DFT results

beta-carborundum, platinum on the carbon site, defect charge +1, spin moment 1 μB, phonon-electron scattering not included | HSE06 (partly with r2SCAN force constants) + T-matrix and Boltzmann transport (remark: the same calculation in r2SCAN missed its lab check on dopants that give free carriers; the defect's scattering is probably a little low; leaves out scattering by the defect's spin or reorientation; from a small supercell, whose images affect the defect strongly) | lattice thermal conductivity at 300 K (1e17 defects/cm³) 537 W/(m K) | lattice thermal conductivity at 300 K (1e18 defects/cm³) 510 W/(m K) | lattice thermal conductivity at 300 K (1e19 defects/cm³) 387 W/(m K) | lattice thermal conductivity at 300 K (1e20 defects/cm³) 156 W/(m K)